{"compound": "Cu-In compound Cu15In4", "space_group": "P4/mmm, No. 123", "method": "mBEEF", "density of states within about 0.4 eV of the Fermi energy [states/eV per atom]": 0.299}
{"compound": "Ti4O5 (titanium oxide)", "space_group": "I4/m, No. 87", "system": "C substituting for O (C_O) (5-fold site), with 5% carbon", "method": "GFN1-xTB (tight binding)", "density of states within about 0.4 eV of the Fermi energy [states/eV per atom]": 2.045}
{"compound": "ScBi3Sb2Te9", "space_group": "P3m1, No. 156", "system": "neutral Sb antisite on the Bi site (Sb_Bi) (site 3 of 3), 45-atom supercell", "method": "HSE06+D3(BJ)", "theoretical width of the largest electronic gap close to E_F [eV]": 0.702, "theoretical HOMO-LUMO energy gap ΔE_HL [eV]": 0.702}
{"compound": "Ga2AlAs3 (gallium aluminum arsenide)", "space_group": "R3, No. 146", "system": "neutral Al vacancy (V_Al) (site 1 of 2), 48-atom supercell", "method": "r2SCAN+rVV10", "theoretical width of the largest electronic gap close to E_F [eV]": 0.973, "theoretical HOMO-LUMO energy gap ΔE_HL [eV]": 0.000}
{"compound": "ScAl2Si2 (scandium aluminum silicide)", "space_group": "P-3m1, No. 164", "system": "Mn substituting for Sc (Mn_Sc), with 16.7% manganese", "method": "PBEsol", "spin polarization around the Fermi energy [%]": -5.43, "total magnetization of the cell [μB]": 4.075, "maximum site-projected spin moment [μB]": 3.777}
{"compound": "Co2Ag2Cu3", "space_group": "Cm", "system": "Pb substituting for Ag (next to 4 Ag, 5 Co and 3 Cu), 1 in 10", "method": "PBEsol", "substitution energy [eV]": 0.5}
{"compound": "ZrSnS2Se2", "space_group": "Pmn21, No. 31", "method": "rVV10", "unit-cell parameter a [Å]": 3.784, "b lattice parameter [Å]": 6.758, "unit-cell parameter c [Å]": 11.91, "crystal density [g cm⁻³]": 4.710, "average nearest-neighbor distance ⟨d_NN⟩ [Å]": 2.648, "average layer spacing d_avg [Å]": 5.957}
{"compound": "SnGe4Si", "space_group": "P1", "system": "In substituting for Sn (next to 2 Ge and 2 Si), 1 in 4", "method": "LDA", "density of states within about 0.4 eV of the Fermi energy [states/eV per atom]": 0.160}
{"compound": "Sr-Cu-Zn-Ga compound SrCuZn2Ga", "space_group": "Imm2, No. 44", "system": "(100)-oriented surface, 8.5 Å thick", "method": "PBEsol", "surface energy γ [J/m2]": 1.0}
{"compound": "SnZnSeTe", "system": "neutral Sn antisite on the Zn site (Sn_Zn) in a sheet, 36-atom simulation cell, with respect to the elemental phases", "method": "SOGGA", "remark": "doubtful: it includes the strain energy of another functional's geometry", "E_form [eV]": 0.9}
{"compound": "V-Pt compound VPt4", "space_group": "I4/m, No. 87", "system": "(110)-oriented surface, 8.7 Å thick", "method": "MEAM (force field)", "surface energy γ [J/m2]": 2.8}
{"compound": "Ga3Al2As3Sb2", "space_group": "Imm2", "method": "r2SCAN", "unit-cell parameter a [Å]": 4.151, "b lattice parameter [Å]": 4.152, "unit-cell parameter c [Å]": 29.24}
{"compound": "La-Ir-Ni-Zn compound La3IrNi2Zn3", "space_group": "P-62m, No. 189", "system": "(10-10)-oriented surface, 6.2 Å thick", "method": "vdW-DF-cx", "density of states within about 0.2 eV of the Fermi energy [states/eV per atom]": 0.765}
{"compound": "Ga2BP3", "space_group": "P3m1, No. 156", "system": "neutral B vacancy (V_B) (site 2 of 2), 48-atom simulation cell, with respect to the elemental phases", "method": "PBEsol", "remark": "doubtful", "E_form [eV]": 1.6}
{"compound": "Zr2Ni2GeSb", "space_group": "Fdd2, No. 43", "method": "r2SCAN", "density of states within about 0.4 eV of the Fermi energy [states/eV per atom]": 0.390}
{"compound": "W-Ga compound WGa4", "space_group": "Im-3m, No. 229", "system": "neutral W vacancy (V_W), W-rich limit, 40-atom supercell", "method": "PBEsol", "E_form [eV]": 3.9}
{"compound": "GeSi3C", "space_group": "R-3m, No. 166", "system": "neutral C antisite on the Ge site (C_Ge), 40-atom supercell", "method": "r2SCAN", "average outward displacement of the defect's nearest neighbors [Å]": -0.374, "largest displacement magnitude among host-lattice atoms [Å]": 0.478}
{"compound": "Zn2Ge2P3As", "space_group": "C2, No. 5", "method": "HSE06", "remark": "doubtful", "effective mass of electrons [m0]": 0.35}
{"compound": "hafnium monoxide", "space_group": "P-62m, No. 189", "method": "PBEsol", "average volume per atom [A^3/atom]": 12}
{"compound": "Be3Zn3SeTe5", "space_group": "P3m1", "system": "Bi substituting for Te (site 5 of 5), 1 in 15", "method": "HSE06", "theoretical width of the largest electronic gap close to E_F [eV]": 1.147, "theoretical HOMO-LUMO energy gap ΔE_HL [eV]": 0.000}
{"compound": "Mg-Zr-Ni-Bi compound MgZrNi2Bi2", "space_group": "I-42d, No. 122", "system": "(110)-oriented surface, 8.7 Å thick", "method": "LDA", "electron affinity χ [eV]": 4.2}
{"compound": "SrPdCuAsSb", "space_group": "P4/nmm, No. 129", "system": "(100)-oriented surface, 6.8 Å thick", "method": "vdW-DF3-opt1", "remark": "doubtful", "density of states within about 0.2 eV of the Fermi energy [states/eV per atom]": 0.596}
{"compound": "TlInAs2P4Se12", "space_group": "P1, No. 1", "method": "MACE-MPA-0 (machine-learned potential)", "formation energy from the elements [eV atom⁻¹]": -0.2}
{"compound": "Pt2BiTe3 (platinum bismuth telluride)", "space_group": "P-3m1, No. 164", "system": "neutral Pt antisite on the Te site (Pt_Te), 36-atom supercell", "method": "r2SCAN", "average outward displacement of the defect's nearest neighbors [Å]": -0.043, "largest displacement magnitude among host-lattice atoms [Å]": 0.643}